Simulation summary

Tb3SiBr3 (space group I4_132) was studied in r²SCAN+rVV10, where its reflectance (450 nm) equals 19 %, its reflectance (550 nm) equals 25 %, its reflectance (633 nm) equals 26 % and its reflectance (650 nm) equals 27 %. Within r2SCAN meta-GGA, Fr2EuF4 (space group I4/mmm) is found to have a reflectance (450 nm) of 5 %, a reflectance (550 nm) of 6 %, a reflectance (633 nm) of 5 % and a reflectance (650 nm) of 5 %. Within r2SCAN meta-GGA, Zr2SeS2 (space group C2/c) is found to have a reflectance (450 nm) of 23 %, a reflectance (550 nm) of 25 %, a reflectance (633 nm) of 31 % and a reflectance (650 nm) of 33 %. Within r2SCAN meta-GGA, YCuSi3 (space group P2/m) is found to have a reflectance (450 nm) of 52 %, a reflectance (550 nm) of 55 %, a reflectance (633 nm) of 55 % and a reflectance (650 nm) of 55 %. Li2YScAg2In2 (space group P-4m2) was studied in r2SCAN meta-GGA, where its reflectance (450 nm) equals 46 %, its reflectance (550 nm) equals 47 %, its reflectance (633 nm) equals 48 % and its reflectance (650 nm) equals 48 %. Within r2SCAN meta-GGA, BaCu3S3 (space group Pm-3n) is found to have a reflectance (450 nm) of 27 %, a reflectance (550 nm) of 18 %, a reflectance (633 nm) of 13 % and a reflectance (650 nm) of 12 %. Within r²SCAN+rVV10, KMo3S3 (space group P6_3/m) is found to have a reflectance (450 nm) of 44 %, a reflectance (550 nm) of 36 %, a reflectance (633 nm) of 34 % and a reflectance (650 nm) of 34 %. Within r2SCAN meta-GGA, Ca3Mg2Cu4 (space group C2/m) is found to have a reflectance (450 nm) of 65 %, a reflectance (550 nm) of 75 %, a reflectance (633 nm) of 76 % and a reflectance (650 nm) of 76 %. Within r2SCAN meta-GGA, MgAgIn (space group I4mm) is found to have a reflectance (450 nm) of 79 %, a reflectance (550 nm) of 73 %, a reflectance (633 nm) of 70 % and a reflectance (650 nm) of 69 %. Within r2SCAN meta-GGA, SrCa2Al2Ge2 (space group Immm) is found to have a reflectance (450 nm) of 43 %, a reflectance (550 nm) of 42 %, a reflectance (633 nm) of 43 % and a reflectance (650 nm) of 44 %. Within r2SCAN meta-GGA, LaNiGa (space group C2/m) is found to have a reflectance (450 nm) of 51 %, a reflectance (550 nm) of 51 %, a reflectance (633 nm) of 53 % and a reflectance (650 nm) of 54 %. PdAgAu (space group C2) was studied in r2SCAN meta-GGA, where its reflectance (450 nm) equals 53 %, its reflectance (550 nm) equals 58 %, its reflectance (633 nm) equals 60 % and its reflectance (650 nm) equals 61 %. Within r2SCAN meta-GGA, Ta4AlC3 (space group P63/mmc) is found to have a reflectance (450 nm) of 54 %, a reflectance (550 nm) of 59 %, a reflectance (633 nm) of 56 % and a reflectance (650 nm) of 56 %. Within r2SCAN meta-GGA, La3Rh4Sn4 (space group I-43m) is found to have a reflectance (450 nm) of 50 %, a reflectance (550 nm) of 53 %, a reflectance (633 nm) of 51 % and a reflectance (650 nm) of 51 %. Within r2SCAN meta-GGA, Ni5AlP2 (space group Immm) is found to have a reflectance (450 nm) of 43 %, a reflectance (550 nm) of 53 %, a reflectance (633 nm) of 58 % and a reflectance (650 nm) of 60 %. Ti4SnC2Sb (space group P-6m2) was studied in r2SCAN meta-GGA, where its reflectance (450 nm) equals 42 %, its reflectance (550 nm) equals 47 %, its reflectance (633 nm) equals 49 % and its reflectance (650 nm) equals 50 %. Within r2SCAN meta-GGA, LaCeSi (space group I4/mmm) is found to have a reflectance (450 nm) of 51 %, a reflectance (550 nm) of 54 %, a reflectance (633 nm) of 53 % and a reflectance (650 nm) of 54 %. Sr2MgAg4Ge3 (space group P-4m2) was studied in r2SCAN meta-GGA, where its reflectance (450 nm) equals 40 %, its reflectance (550 nm) equals 54 %, its reflectance (633 nm) equals 59 % and its reflectance (650 nm) equals 60 %. Within r2SCAN meta-GGA, LaAu7Zn5 (space group Imm2) is found to have a reflectance (450 nm) of 63 %, a reflectance (550 nm) of 71 %, a reflectance (633 nm) of 72 % and a reflectance (650 nm) of 72 %. Zr2Ni6Si (space group C2/m) was studied in r2SCAN meta-GGA, where its reflectance (450 nm) equals 51 %, its reflectance (550 nm) equals 53 %, its reflectance (633 nm) equals 60 % and its reflectance (650 nm) equals 60 %. Within r2SCAN meta-GGA, GaAl7 (space group Fm-3m) is found to have a reflectance (450 nm) of 91 %, a reflectance (550 nm) of 90 %, a reflectance (633 nm) of 89 % and a reflectance (650 nm) of 88 %. Within r2SCAN meta-GGA, Li2La2Ge3 (space group Cmcm) is found to have a reflectance (450 nm) of 46 %, a reflectance (550 nm) of 48 %, a reflectance (633 nm) of 46 % and a reflectance (650 nm) of 45 %. AuBiSb (space group P213) was studied in r²SCAN+rVV10, where its reflectance (450 nm) equals 66 %, its reflectance (550 nm) equals 64 %, its reflectance (633 nm) equals 67 % and its reflectance (650 nm) equals 68 %. Within r2SCAN meta-GGA, Mg7In2 (space group P-31m) is found to have a reflectance (450 nm) of 90 %, a reflectance (550 nm) of 89 %, a reflectance (633 nm) of 88 % and a reflectance (650 nm) of 88 %. Nb2Fe3Zn (space group P63/mmc) was studied in r2SCAN meta-GGA, where its reflectance (450 nm) equals 58 %, its reflectance (550 nm) equals 57 %, its reflectance (633 nm) equals 61 % and its reflectance (650 nm) equals 61 %. Within r2SCAN meta-GGA, MgTiRh2 (space group Fm-3m) is found to have a reflectance (450 nm) of 52 %, a reflectance (550 nm) of 47 %, a reflectance (633 nm) of 45 % and a reflectance (650 nm) of 47 %. ScTaC2 (space group R-3m) was studied in r2SCAN meta-GGA, where its reflectance (450 nm) equals 41 %, its reflectance (550 nm) equals 44 %, its reflectance (633 nm) equals 45 % and its reflectance (650 nm) equals 46 %. Within r2SCAN meta-GGA, WFeIr2 (space group Pmmm) is found to have a reflectance (450 nm) of 62 %, a reflectance (550 nm) of 60 %, a reflectance (633 nm) of 59 % and a reflectance (650 nm) of 58 %. HfCo2Zn (space group P4/mmm) was studied in r2SCAN meta-GGA, where its reflectance (450 nm) equals 49 %, its reflectance (550 nm) equals 53 %, its reflectance (633 nm) equals 55 % and its reflectance (650 nm) equals 55 %. Within r2SCAN meta-GGA, La12Ni6Al (space group Im-3) is found to have a reflectance (450 nm) of 53 %, a reflectance (550 nm) of 57 %, a reflectance (633 nm) of 60 % and a reflectance (650 nm) of 61 %. Within r2SCAN meta-GGA, NiRh2Cu (space group P4mm) is found to have a reflectance (450 nm) of 70 %, a reflectance (550 nm) of 74 %, a reflectance (633 nm) of 76 % and a reflectance (650 nm) of 76 %. Within r2SCAN meta-GGA, Zr2Pt4Al3 (space group Cmce) is found to have a reflectance (450 nm) of 46 %, a reflectance (550 nm) of 47 %, a reflectance (633 nm) of 56 % and a reflectance (650 nm) of 56 %.